First-principles data

HSE06 gives ZrAgNS in Pmn2₁ a calculated E_g of 2.38 eV.
HSE06 predicts that BiK₁₈P₅ in Cm has a calculated E_g of 0.79 eV.